When a 6-layer stack of WSe2 in AbA BcB CaC AbA BcB CaC stacking (sites lettered from the bottom, anions in capitals) is calculated with optB86b-vdW (remark: not checked against measurements), the perpendicular separation of neighbouring atomic planes across the gap between layers 1 and 2 from the bottom is 3.197 angstrom, the perpendicular separation of neighbouring atomic planes across the gap between layers 2 and 3 from the bottom is 3.197 angstrom, the perpendicular separation of neighbouring atomic planes across the gap between layers 3 and 4 from the bottom is 3.198 angstrom, the perpendicular separation of neighbouring atomic planes across the gap between layers 4 and 5 from the bottom is 3.197 angstrom and the perpendicular separation of neighbouring atomic planes across the gap between layers 5 and 6 from the bottom is 3.198 angstrom.
We ran optB86b-vdW on a 5-layer stack of WS2 in AbA BcB CbC BcB CaC stacking (stacking listed bottom to top, anions in uppercase) (remark: not checked against measurements) and found that its perpendicular separation of neighbouring atomic planes across the gap between layers 1 and 2 from the bottom is 3.066 angstrom, its perpendicular separation of neighbouring atomic planes across the gap between layers 2 and 3 from the bottom is 3.073 angstrom, its perpendicular separation of neighbouring atomic planes across the gap between layers 3 and 4 from the bottom is 3.074 angstrom and its perpendicular separation of neighbouring atomic planes across the gap between layers 4 and 5 from the bottom is 3.067 angstrom.